Calculated properties

Compound; Space group; Functional; Remark; Energy of formation [eV/atom]
Ni3Sn2In; Cmcm; SCAN; doubtful: it includes the strain energy of another functional's geometry; -0.19
Ni2Pt2Al5Si3; Fmm2; LDA; doubtful: it includes the strain energy of another functional's geometry; -0.67